{"compound": "2H-WSe2", "method": "DD-RSH-CAM+SOC", "computed band gap [eV]": 1.42, "expt.": "band gap 1.2 eV (indirect)"}